Computed values

Gd5Si3 (P63/mcm) / r²SCAN / Gd spin moment: 7.32 μB
GdAgGe (P-62m) / vdW-DF-cx / Gd spin moment: 6.95 μB
hcp Gd / revPBE / Gd spin moment: 7.40 μB [experiment: ordered moment 6.44 μB (single crystal, for Gd, local 4f moment by spin density integration, below saturation at unstated measurement temperature, excludes conduction electron polarization, polarized neutron diffraction)]
CaC2-type GdC2 / r2SCAN0 / Gd spin moment: 7.00 μB